Task: estimate the DFT-r2SCAN result for tetragonal Ag$_2$HgGeS$_4$ (space group I$\bar{4}$2m).
Answer: bulk modulus 61 GPa

Q: What does DFT-r2SCAN give for orthorhombic ordered TiGe$_{0.5}$Si$_{1.5}$ (space group Pmmn)?
A: The bulk modulus is 130 GPa.

Q: What does DFT-r2SCAN give for LSO (lutetium oxyorthosilicate)?
A: The bulk modulus is 110 GPa.
In the lab, it shows a bulk modulus of 135 GPa.

Q: What does DFT-r2SCAN give for rhombohedral VMnFe$_4$Si$_2$ (space group R$\bar{3}$m)?
A: The bulk modulus is 243 GPa.